DFT results

With r2SCAN+D3(BJ)-ATM, we obtain for a neutral vacancy on the Sc sublattice (VSc) (site 1 of 5) in Y3Sc5N8 (yttrium scandium nitride) (#6) (32-atom cell, from the pure elements) an energy of formation of 10.69 eV.

Calculations on a neutral vacancy on the Ni sublattice (VNi) (site 1 of 3) in IrCo2Ni3Si6 (iridium cobalt nickel silicide) (#25) (48-atom cell, from the pure elements) with r2SCAN yield an energy of formation of 1.35 eV.

Calculations on an In2Ga3As3Sb2(0 1 0) slab (#8) (6.4 Å film) with PBEsol yield an IP of 4.79 eV.

Calculations on Co4Pd2PtMn2 intermetallic (#12) with PBEsol yield a Pd–neighbour distance averaged over the 12 closest atoms of 2.650 Å and a Pt–neighbour distance averaged over the 12 closest atoms of 2.620 Å.

Calculations on LiGaSeS (I212121) with HSE06 yield a calculated VBM–CBM gap of 3.72 eV.

With r2SCAN+D3(BJ)-ATM, we obtain for a neutral vacancy on the Rb sublattice (VRb) in Rb2AsOF5 (#107) (36-atom cell, from the pure elements) an energy of formation of 5.99 eV.

With HSE06, we obtain for the (010) surface of VPd5 (Cmmm) (5.7 Å film) a calculated VBM–CBM gap of 0.00 eV.

Calculations on a (110) thin film of Co2PtNi2 intermetallic (about 7 Å thick (on the ordered crystal's own axes)) with BEEF-vdW yield a net spin moment of 1.01 μB/atom.